Calculated properties

| Compound | Space group | System | Theory | Calculated bandgap energy [eV] |
|---|---|---|---|---|
| Hg₄CdMg₂S₇ | R3m, No. 160 | +1.5% biaxial strain in the (0001) plane | DSH | 1.4 |